orthorhombic barium strontium ruthenium oxide (BaSrRu2O6) (Imm2) by SCAN (remark: doubtful) -> volume 12.4 A^3/atom
monoclinic hafnium disulfide (HfS2) (C2/m) by optB88-vdW -> volume 22.7 A^3/atom
monoclinic palladium platinum indium fluoride (PdPtIn2F12) (C2/m) by r2SCAN+D3(BJ) -> volume 13.8 A^3/atom
monoclinic Ag2CuFrSTe (Cm) by DFT-PBEsol -> volume 33.1 A^3/atom
In2AlNAs2 (I-4m2) by DFT-PBEsol -> volume 21.6 A^3/atom
monoclinic yttrium lutetium silicide (YLuSi2) (Pm) by HISS -> volume 20.7 A^3/atom
cubic tantalum iridium germanide (TaIrGe) (F-43m) by r2SCAN+D3(BJ) -> volume 17.7 A^3/atom
hexagonal HIOSr (P6_3mc) by DFT-r2SCAN -> volume 22.8 A^3/atom
rhombohedral yttrium scandium nitride (YSc2N) (R-3m) by DFT-r2SCAN -> volume 19.8 A^3/atom
tetragonal Pt-Ag-Zn compound Pt2AgZn2 (P4/mbm) by PET-MAD-S 1.6 (machine-learned potential) -> volume 15.5 A^3/atom
monoclinic Au4Ba2GeS4Se4Si (P2) by DFT-PBEsol -> volume 25.2 A^3/atom
Zn2Hg3SeTe4 (C2) by Stillinger-Weber (force field) -> volume 30.2 A^3/atom
tetragonal lanthanum titanium germanide (LaTiGe) (P4/nmm) by MACE-MPA-0 (machine-learned potential) -> volume 23.0 A^3/atom
cubic lithium hexafluorophosphate (LiPF6) (Fm-3m) by PET-MAD-S 1.6 (machine-learned potential) -> volume 12.0 A^3/atom
cubic Au-Bi compound AuBi (Fm-3m) by r2SCAN+SOC -> volume 25.5 A^3/atom
rhombohedral Co-Ni-Al compound Co2Ni4Al9 (R3) by BEEF-vdW -> volume 13.9 A^3/atom
orthorhombic Sr-Ir-In compound SrIr2In2 (Fmmm) by DFT-r2SCAN -> volume 22.6 A^3/atom
Ti4Cu5Ag (Cmmm) by DFT-HSE06 -> volume 14.6 A^3/atom
monoclinic C3OSTi6 (C2) by DFT-HSE06 -> volume 11.8 A^3/atom
tetragonal OTeZr (P4/nmm) by r2SCAN+rVV10 -> volume 19.9 A^3/atom
Sr4Cu4Si7Ge (Cm) by PET-MAD-S 1.6 (machine-learned potential) -> volume 19.3 A^3/atom
Cd2HgO3 (R-3m) by BEEF-vdW -> volume 16.2 A^3/atom
orthorhombic AgAuBa2Mg4Si2 (Amm2) by DFT-PBEsol -> volume 24.2 A^3/atom
Zr2CoNi (P21/m) by SevenNet-0 (machine-learned potential) -> volume 16.6 A^3/atom